Ba<sub>2</sub>Mg<sub>2</sub>P<sub>3</sub> in C2/m, #12, T/K = 300 by r²SCAN+rVV10 -> cutoff frequency for 50% of the phonon heat transport in 100 nm grains 53 cm^-1, cutoff frequency for 90% of the phonon heat transport in 100 nm grains 195 cm^-1